DFT results

a single gas-phase pair of neutral Tl and Bi atoms (thallium projectile, bismuth target at rest, energies in the laboratory system, classical scattering by the repulsive branch of the lowest state identified) was studied in scalar-relativistic r2SCAN (remark: not checked against measurements), where its nuclear stopping cross section at 198 eV equals 627 eV Å², its nuclear stopping cross section at 593 eV equals 1270 eV Å², its nuclear stopping cross section at 1978 eV equals 2520 eV Å² and its nuclear stopping cross section at 5934 eV equals 4340 eV Å².
Within scalar-relativistic r2SCAN, an isolated pair of neutral N and Zn atoms (lowest electronic state found, classical scattering by the repulsive part of the potential, N striking Zn at rest, by laboratory energy) (remark: not checked against measurements) is found to have a nuclear stopping cross section at 121 eV of 75.4 eV Å², a nuclear stopping cross section at 364 eV of 126 eV Å², a nuclear stopping cross section at 1214 eV of 204 eV Å² and a nuclear stopping cross section at 3643 eV of 265 eV Å².
Within scalar-relativistic r2SCAN, a single gas-phase pair of neutral Ti and Fe atoms (titanium projectile, iron target at rest, energies in the laboratory system, classical scattering by the repulsive branch of the lowest state identified) (remark: not checked against measurements) is found to have a nuclear stopping cross section at 186 eV of 256 eV Å², a nuclear stopping cross section at 557 eV of 488 eV Å², a nuclear stopping cross section at 1857 eV of 912 eV Å² and a nuclear stopping cross section at 5571 eV of 1380 eV Å².
Within scalar-relativistic r2SCAN, a single gas-phase pair of neutral Zr and Pd atoms (zirconium projectile, palladium target at rest, energies in the laboratory system, classical scattering by the repulsive branch of the lowest state identified) (remark: not checked against measurements) is found to have a nuclear stopping cross section at 186 eV of 422 eV Å², a nuclear stopping cross section at 557 eV of 838 eV Å², a nuclear stopping cross section at 1857 eV of 1630 eV Å² and a nuclear stopping cross section at 5572 eV of 2610 eV Å².
a single gas-phase pair of neutral Zn and Y atoms (zinc projectile, yttrium target at rest, energies in the laboratory system, classical scattering by the repulsive branch of the lowest state identified) was studied in scalar-relativistic r2SCAN (remark: not checked against measurements), where its nuclear stopping cross section at 174 eV equals 347 eV Å², its nuclear stopping cross section at 521 eV equals 636 eV Å², its nuclear stopping cross section at 1735 eV equals 1180 eV Å² and its nuclear stopping cross section at 5206 eV equals 1880 eV Å².
Within scalar-relativistic r2SCAN, an isolated pair of neutral Rh and In atoms (lowest electronic state found, classical scattering by the repulsive part of the potential, In striking Rh at rest, by laboratory energy) (remark: not checked against measurements) is found to have a nuclear stopping cross section at 212 eV of 551 eV Å², a nuclear stopping cross section at 635 eV of 1060 eV Å², a nuclear stopping cross section at 2116 eV of 1990 eV Å² and a nuclear stopping cross section at 6347 eV of 3290 eV Å².
Within scalar-relativistic r2SCAN, a single gas-phase pair of neutral Ar and Hg atoms (argon projectile, mercury target at rest, energies in the laboratory system, classical scattering by the repulsive branch of the lowest state identified) (remark: not checked against measurements) is found to have a nuclear stopping cross section at 120 eV of 152 eV Å², a nuclear stopping cross section at 360 eV of 278 eV Å², a nuclear stopping cross section at 1199 eV of 505 eV Å² and a nuclear stopping cross section at 3597 eV of 780 eV Å².
Within scalar-relativistic r2SCAN, a single gas-phase pair of neutral Y and Ir atoms (yttrium projectile, iridium target at rest, energies in the laboratory system, classical scattering by the repulsive branch of the lowest state identified) (remark: not checked against measurements) is found to have a nuclear stopping cross section at 146 eV of 304 eV Å², a nuclear stopping cross section at 439 eV of 619 eV Å², a nuclear stopping cross section at 1463 eV of 1220 eV Å² and a nuclear stopping cross section at 4388 eV of 2030 eV Å².
a single gas-phase pair of neutral V and Fe atoms (vanadium projectile, iron target at rest, energies in the laboratory system, classical scattering by the repulsive branch of the lowest state identified) was studied in scalar-relativistic r2SCAN (remark: not checked against measurements), where its nuclear stopping cross section at 191 eV equals 265 eV Å², its nuclear stopping cross section at 574 eV equals 505 eV Å², its nuclear stopping cross section at 1912 eV equals 945 eV Å² and its nuclear stopping cross section at 5737 eV equals 1460 eV Å².
a single gas-phase pair of neutral Li and Os atoms (lithium projectile, osmium target at rest, energies in the laboratory system, classical scattering by the repulsive branch of the lowest state identified) was studied in scalar-relativistic r2SCAN (remark: not checked against measurements), where its nuclear stopping cross section at 104 eV equals 14.5 eV Å², its nuclear stopping cross section at 311 eV equals 24.1 eV Å², its nuclear stopping cross section at 1036 eV equals 36.8 eV Å² and its nuclear stopping cross section at 3109 eV equals 46.9 eV Å².
a single gas-phase pair of neutral Na and Zn atoms (sodium projectile, zinc target at rest, energies in the laboratory system, classical scattering by the repulsive branch of the lowest state identified) was studied in scalar-relativistic r2SCAN (remark: not checked against measurements), where its nuclear stopping cross section at 135 eV equals 145 eV Å², its nuclear stopping cross section at 405 eV equals 256 eV Å², its nuclear stopping cross section at 1352 eV equals 402 eV Å² and its nuclear stopping cross section at 4055 eV equals 552 eV Å².
Within scalar-relativistic r2SCAN, a single gas-phase pair of neutral Zr and Te atoms (tellurium projectile, zirconium target at rest, energies in the laboratory system, classical scattering by the repulsive branch of the lowest state identified) (remark: not checked against measurements) is found to have a nuclear stopping cross section at 240 eV of 657 eV Å², a nuclear stopping cross section at 720 eV of 1220 eV Å², a nuclear stopping cross section at 2399 eV of 2210 eV Å² and a nuclear stopping cross section at 7196 eV of 3550 eV Å².
a single gas-phase pair of neutral K and Zn atoms (zinc projectile, potassium target at rest, energies in the laboratory system, classical scattering by the repulsive branch of the lowest state identified) was studied in scalar-relativistic r2SCAN (remark: not checked against measurements), where its nuclear stopping cross section at 267 eV equals 431 eV Å², its nuclear stopping cross section at 802 eV equals 741 eV Å², its nuclear stopping cross section at 2672 eV equals 1280 eV Å² and its nuclear stopping cross section at 8017 eV equals 1890 eV Å².
a single gas-phase pair of neutral Ne and Ru atoms (ruthenium projectile, neon target at rest, energies in the laboratory system, classical scattering by the repulsive branch of the lowest state identified) was studied in scalar-relativistic r2SCAN (remark: not checked against measurements), where its nuclear stopping cross section at 601 eV equals 520 eV Å², its nuclear stopping cross section at 1803 eV equals 901 eV Å², its nuclear stopping cross section at 6008 eV equals 1530 eV Å² and its nuclear stopping cross section at 18025 eV equals 2150 eV Å².
a single gas-phase pair of neutral Ge and Y atoms (yttrium projectile, germanium target at rest, energies in the laboratory system, classical scattering by the repulsive branch of the lowest state identified) was studied in scalar-relativistic r2SCAN (remark: not checked against measurements), where its nuclear stopping cross section at 222 eV equals 486 eV Å², its nuclear stopping cross section at 667 eV equals 886 eV Å², its nuclear stopping cross section at 2224 eV equals 1590 eV Å² and its nuclear stopping cross section at 6672 eV equals 2530 eV Å².
Within scalar-relativistic r2SCAN, an isolated pair of neutral Si and Co atoms (lowest electronic state found, classical scattering by the repulsive part of the potential, Co striking Si at rest, by laboratory energy) (remark: not checked against measurements) is found to have a nuclear stopping cross section at 310 eV of 381 eV Å², a nuclear stopping cross section at 930 eV of 701 eV Å², a nuclear stopping cross section at 3098 eV of 1150 eV Å² and a nuclear stopping cross section at 9295 eV of 1590 eV Å².